Computed values

According to HSE06@PBE, ilmenite sodium antimonate has a calculated band-gap energy of 4.29 eV. Experiment gives it a band gap of 3.6 eV (ilmenite).